Computed values

Compound, System, Functional, Remark, "Log10 of the equilibrium fractional coverage by the intact molecule, ignoring reactions (250 °C)"
a-SiO₂ (4.1 OH/nm²), "HfI4 adsorbed on a full inhibitor layer of acetic acid (bound by AcOH + OH* → C2H3O2* + H2O; 3.4 per nm²), less one molecule per cell,, 10 Pa gas pressure, 1.45 nm² cell", transition-state theory on ωB97M-V//r2SCAN+rVV10, not checked against measurements; one patch of a glass that a learned potential made; the slab has a lower form; with estimated vibrations, 0.0